Formula	Symmetry	Functional	Remark	Pugh's ductility index (B/G)	vl [km/s]	Speed of sound (transverse waves) [km/s]	Mean acoustic wave velocity [km/s]	Debye temperature θD [K]	Glass limit of κ_lat [W m-1 K-1]
cubic AgBi5Te8	#216	r2SCAN+rVV10	-	8.66	2.66	0.84	0.96	85	0.22
trigonal LaAlSn	#156	DFT (r2SCAN)	metallic, and in good metals electrons carry most of the heat	1.47	4.42	2.64	2.92	289	0.60
Mg(VO)2(PO4)2	C2/m	r2SCAN+U	-	1.77	6.38	3.62	4.03	521	1.4
Mg3In7	C2/m	DFT (r2SCAN)	metallic, and in good metals electrons carry most of the heat	4.35	3.13	1.31	1.48	153	0.38
hexagonal Mg4Pt2InSi	#187	DFT (r2SCAN)	metallic, and in good metals electrons carry most of the heat	1.91	4.82	2.68	2.98	337	0.82
tetragonal Y2Ni4CuGe3	#115	DFT (r2SCAN)	metallic, and in good metals electrons carry most of the heat	3.38	5.04	2.32	2.61	312	0.87
V2W5	C2/m	DFT (r2SCAN)	metallic, and in good metals electrons carry most of the heat	2.38	5.26	2.73	3.05	368	0.98
Sr2AsH	P21/c	r2SCAN+rVV10	-	1.56	4.16	2.45	2.71	273	0.58